Computed values

compound	symmetry	system	method	remark	electron effective mass [m_0]	lab value
Cd3HgS3Se	Pm	-1.5% uniaxial strain along [001]	DFT (PBEsol)	-	0.06	-
Al2 Ga1 N3	#186	[1-100]–[0001] shear strain: +3.6%	revPBE+D3(BJ)	-	0.26	-
C1 O8 Si2 Sn1	#5	-	DFT (LDA)	-	0.61	-
silicon(IV) oxide	#182	ε_biax = +1.5% in the (11-20) plane	DFT (r2SCAN)	-	0.57	SiO2 (amorphous): electron mass 0.5 m_e (film, tunnelling effective mass, thermally grown thin oxide, Fowler-Nordheim tunnelling)
Ba2ZrPbO6	P4/mmm	+2.4% biaxial strain in the (001) plane	DFT (PBEsol)	-	0.20	-
LiI	Fm-3m	-	GLLB-SC	doubtful	0.30	-
B2 Te5	#87	-	optB88-vdW	-	0.33	-
lead(II) zirconate	#38	ε_biax = +2% in the (001) plane	RPBE	-	0.36	-
In1 N4 Sc2 Y1	#67	-	DFT (PBEsol)	-	0.27	-
In2 N5 Sc2 Y1	#166	-	DFT (PBEsol)	-	0.58	-
Al1 La1 O6 Sc1 Y1	#146	ε_biax = +1.6% in the (10-10) plane	DFT (r2SCAN)	doubtful	3.70	-
B2 N1 P1	#156	-	DFT (PBE)	-	0.42	-
ordered LiTa0.5Nb0.5O3	#148	-	TPSS	-	0.62	-
Al6 Mo1 O12	#148	-	SCAN	doubtful	6.67	-
Ga2Al2SbPAs2	Aem2	-	DFT (r2SCAN)	-	0.16	-
ordered Ba0.5Sr0.5TiO3	#225	[110]–[001] shear strain: +3%	DFT (PBE)	-	0.59	-